First-principles data

compound, functional, remark, total energy with respect to the Pca21 structure [meV atom⁻¹]
tetragonal O2Zr, r²SCAN, doubtful: it includes the strain energy of another functional's geometry, 10.07